Computed values

* Nb2FeB2 in P4/mbm: PBEsol mean atomic volume 11.1 Å^3/atom
* LaIrGe₂Si in I4mm, tetragonal: SevenNet-0 (machine-learned potential) mean atomic volume 19.7 Å^3/atom
* Nb₂WMo₂S₁₀ in Cm, monoclinic: rVV10 mean atomic volume 19.0 Å^3/atom
* Mg₂GeSiO₆ in P2₁/c, monoclinic: rigid-ion Morse (force field) mean atomic volume 9.0 Å^3/atom
* FePt₂Pd₂Ni₃ in P2/m, monoclinic: r2SCAN mean atomic volume 13.4 Å^3/atom
* CoSeBr in C2/m, monoclinic: r2SCAN+rVV10 mean atomic volume 20.7 Å^3/atom
* BaAuNiSn2 in P4/nmm: SevenNet-l3i5 (machine-learned potential) mean atomic volume 24.4 Å^3/atom
* NiAgCu₂In₂ in P3m1, trigonal: r2SCAN mean atomic volume 15.3 Å^3/atom
* W₄SnS₁₀ in Cm, monoclinic: r2SCAN+D3(BJ) mean atomic volume 19.0 Å^3/atom
* CoNi₆Sb in P4/mmm, tetragonal: r2SCAN mean atomic volume 11.6 Å^3/atom
* TiPtSeSTe₂ in P1, triclinic: r2SCAN+rVV10 mean atomic volume 23.6 Å^3/atom
* Cr₂NiCN in Cmc2₁, orthorhombic: PBEsol mean atomic volume 8.6 Å^3/atom
* Pt₅Ge₂ in C2/c, monoclinic: PBEsol mean atomic volume 15.9 Å^3/atom
* LaPdZn2Si in Imm2: PET-OMat-S (machine-learned potential) mean atomic volume 19.2 Å^3/atom
* TiAuGa₂ in P4/mmm, tetragonal: r2SCAN mean atomic volume 15.9 Å^3/atom
* Sc₅ZrIn₄ in P4/mmm, tetragonal: r2SCAN mean atomic volume 22.6 Å^3/atom
* BaSbAs in P21/m: r2SCAN mean atomic volume 33.0 Å^3/atom
* NiAl₆ in R3̄, rhombohedral: PET-OMat-S (machine-learned potential) mean atomic volume 15.1 Å^3/atom
* fluorite-type NpH₂: r2SCAN (remark: not the ground state; doubtful: the cells may be in different spin or electronic states, so their differences needn't come from the stated change) mean atomic volume 12.1 Å^3/atom
* Os₂Sb₂TeS in P1̄, triclinic: r2SCAN mean atomic volume 20.7 Å^3/atom
* YPd₂ZnGa₂ in P3̄m1, trigonal: PET-MAD-S 1.6 (machine-learned potential) mean atomic volume 17.5 Å^3/atom
* Yb₄H₄Br₃Cl in I4mm, tetragonal: HSE06 mean atomic volume 21.0 Å^3/atom
* ZrSnTe₄ in Imma, orthorhombic: r2SCAN mean atomic volume 33.6 Å^3/atom
* Ni₄CoAu₂In₃ in Pm, monoclinic: r2SCAN mean atomic volume 16.2 Å^3/atom
* Ca₂AuP in Cm, monoclinic: r2SCAN+rVV10 mean atomic volume 26.5 Å^3/atom
* Bi₃SbS₂Se₂Te₂ in Cm, monoclinic: rev-vdW-DF2 mean atomic volume 29.5 Å^3/atom
* MgHg2Se3 in Cm: PBEsol mean atomic volume 27.9 Å^3/atom
* NbMo2CrN2 in P4mm: PBEsol mean atomic volume 11.6 Å^3/atom
* FeMo₅Co in Amm2, orthorhombic: PBEsol mean atomic volume 14.1 Å^3/atom
* Ta₅RhPt₄ in P4/mmm, tetragonal: r2SCAN mean atomic volume 16.0 Å^3/atom
* RbVN2 in I-42d: PBEsol mean atomic volume 16.8 Å^3/atom
* Sr₂Ir₂Si in C2/c, monoclinic: PBEsol mean atomic volume 21.7 Å^3/atom